Simulation summary

We ran hybrid DFT (HSE06) on tetragonal RbCl2F [#123] and found that its computed minimum direct band gap is 4.005 eV.